Simulation summary

- Ni8Si [I4/mmm]: MACE-MPA-0 (machine-learned potential) ΔH_f -0.18 eV per atom
- C6Br4O6Ru2 [No. 12], at 4 GPa: HSE06+D3 maximum first-shell Br–neighbour separation r_max 2.539 Å, volumetric strain -17.90 %